Simulation summary

## Sr7Hf(BO3)6 [R-3], excess electron self-trapped as a small polaron
r²SCAN results
E_ST: 0.88 eV
E_c − E_t: 2.28 eV
structural distortion energy ΔE_dist: 1.40 eV